Task: estimate the r2SCAN meta-GGA result for the (101) surface of Ga2O3 (C2/m) (β-gallia-type structure, axes b < c < a, β = 104°, 16.4 Å slab, relaxed in the 1×1 cell, a corrugated cut whose sides interlock by 1.27 Å, with Ga outermost on both sides, for the outermost O atom) (remark: may depend on the slab's thickness; the clean faces are a reconstruction, which may need heat to form).
Answer: outward displacement from the bulk site 0.42 Å, lateral displacement from the bulk site 1.82 Å, Bader charge -1.23 e and shortest O-Ga distance 1.763 Å

Task: estimate the r2SCAN meta-GGA result for the (10-10) facet of zirconium (Zr) (P63/mmc) (16.9 Å slab, relaxed in the 1×1 cell, cut between atomic planes 1.87 Å apart, for the outermost Zr atom) (remark: r2SCAN probably overstates the clean faces' magnetism).
Answer: outward displacement from the bulk site -0.12 Å, lateral displacement from the bulk site 0.00 Å, shortest Zr-Zr distance 3.148 Å and atomic magnetic moment 0.21 μB

Q: What does r2SCAN meta-GGA give for the (0001) facet of zinc sulfide (ZnS) (P63mc) (wurtzite structure, 18.8 Å slab, relaxed in the 1×1 cell, cut between atomic planes 2.34 Å apart, with Zn outermost on one side and S on the other, on the side cut with S outermost, for the Zn atom 0.74 Å below the outermost atom) (remark: may depend on the slab's thickness)?
A: The outward displacement from the bulk site is 0.09 Å, the lateral displacement from the bulk site is 0.00 Å, the Bader charge is 0.94 e and the shortest Zn-S distance is 2.32 Å.

Q: What does GGA-PBEsol give for the close-packed ledges of alternating A and B character on the (0001) surface plane of ruthenium (Ru) (P63/mmc) (unreconstructed, one layer high, from the vicinal (01-16) surface with terraces 7.0 Å wide, with two sorts of step in turn, for the Ru atom with 10 neighbours within 3.15 Å)?
A: The outward displacement from the bulk site (normal to the vicinal surface) is 0.00 Å, the mean change in its bond lengths from the bulk is 0.0 % and the centre of its occupied d states (relative to the Fermi level) is -2.83 eV.

Task: estimate the GGA-PBEsol result for a step kink (step edge ∥ [1-11]) on the (110) surface of nickel monoaluminide (NiAl) (Pm-3m) (unreconstructed, from the vicinal (6 5 -2) surface with kinks 8.3 Å apart and terraces 7.7 Å wide, the sort of kink that has 0.5 fewer Al atoms than the crystal and its terraces would have, for the Ni atom with 12 neighbours within 2.98 Å).
Answer: outward displacement from the bulk site (normal to the vicinal surface) 0.02 Å, mean change in its bond lengths from the bulk -0.1 % and centre of its occupied d states (relative to the Fermi level) -2.10 eV

Q: What does r2SCAN meta-GGA give for the (1 1 1) facet of cadmium selenide (CdSe) (F-43m) (21.2 Å slab, relaxed in the 1×1 cell, cut between atomic planes 2.65 Å apart, with Cd outermost on one side and Se on the other, on the side cut with Se outermost, for the outermost Se atom) (remark: may depend on the slab's thickness)?
A: The outward displacement from the bulk site is 0.01 Å, the lateral displacement from the bulk site is 0.00 Å, the Bader charge is -0.65 e and the shortest Se-Cd distance is 2.634 Å.

Q: What does GGA-PBEsol give for the type A step (close-packed edge, {100}-type riser) between (111) terraces of cobalt (Co) (Fm-3m) (unreconstructed, one layer high, from the vicinal (223) surface with terraces 9.9 Å wide, mean over the Co atoms with 9 neighbours within 2.94 Å)?
A: The outward displacement from the bulk site (normal to the vicinal surface) is -0.05 Å, the mean change in its bond lengths from the bulk is -0.9 %, the centre of its occupied d states (relative to the Fermi level) is -2.08 eV and the atomic magnetic moment is 1.70 μB.